* Tc3Se4I [P21/c]: r2SCAN+rVV10 with HSE06 band edges p-type Fermi-level pinning energy relative to the valence band maximum -0.57 eV, n-type doping limit (E_CBM − EF) -1.07 eV
* rhombohedral Bi2Te3 [R-3m]: r2SCAN+rVV10 with HSE06 band edges p-type Fermi-level pinning energy relative to the valence band maximum -0.15 eV, n-type doping limit (E_CBM − EF) -0.02 eV
* AuPS4 [P-1]: r2SCAN+rVV10 with HSE06 band edges p-type Fermi-level pinning energy relative to the valence band maximum 0.03 eV
* ordered ZnSe0.75S0.25 [R3m]: r2SCAN with HSE06 band edges p-type Fermi-level pinning energy relative to the valence band maximum -0.51 eV, n-type doping limit (E_CBM − EF) -0.09 eV
* C18H6F6N2O4 [P21/c]: r2SCAN+rVV10 with HSE06 band edges p-type Fermi-level pinning energy relative to the valence band maximum 1.23 eV, n-type doping limit (E_CBM − EF) 0.98 eV
* rhombohedral antimony(III) iodide [R-3]: r2SCAN+rVV10 with HSE06 band edges p-type Fermi-level pinning energy relative to the valence band maximum 0.30 eV, n-type doping limit (E_CBM − EF) 1.06 eV
* ordered Cd0.5Zn0.5Se [P3m1]: r2SCAN+rVV10 with HSE06 band edges p-type Fermi-level pinning energy relative to the valence band maximum -0.39 eV, n-type doping limit (E_CBM − EF) -0.44 eV
* Ta2Ni3S8 [Pbam]: r2SCAN with HSE06 band edges (remark: only lower bounds) p-type Fermi-level pinning energy relative to the valence band maximum -0.53 eV, n-type doping limit (E_CBM − EF) -1.00 eV
* Ba2CaC6O6N6 [R-3]: r2SCAN with HSE06 band edges p-type Fermi-level pinning energy relative to the valence band maximum 1.95 eV, n-type doping limit (E_CBM − EF) 1.36 eV
* In3GaN4 [Cm]: r2SCAN with HSE06 band edges p-type Fermi-level pinning energy relative to the valence band maximum 0.49 eV, n-type doping limit (E_CBM − EF) -2.31 eV
* magnesium scandium sulfide (MgSc2S4) [Fd-3m]: r2SCAN with HSE06 band edges p-type Fermi-level pinning energy relative to the valence band maximum 0.39 eV, n-type doping limit (E_CBM − EF) -0.20 eV
* Y(SeO3)F [P21/m]: r2SCAN with HSE06 band edges (remark: only lower bounds) p-type Fermi-level pinning energy relative to the valence band maximum 0.74 eV, n-type doping limit (E_CBM − EF) 2.26 eV